First-principles data

Calculations on I hopping between interstitial positions in TaN in P-62m, #189 (parallel to [001], the direction of highest diffusivity, in I2 gas at 1 bar, treated as a dilute solid solution with no compound phases, at equilibrium I replaces one N and pushes it off its site) with r2SCAN + harmonic transition-state theory (remark: not checked against measurements; the small cell strains the interstitial, raising its energy; the small cell strains the saddle, raising its energy; one saddle of the network is mostly a move of host atoms, with an assumed prefactor; a lower path may have been missed) yield a log₁₀ of the permeability Φ (atoms m⁻¹ s⁻¹) at 100 °C of -210.6, a log₁₀ of the permeability Φ (atoms m⁻¹ s⁻¹) at 400 °C of -109.3 and a log₁₀ of the permeability Φ (atoms m⁻¹ s⁻¹) at 800 °C of -62.3.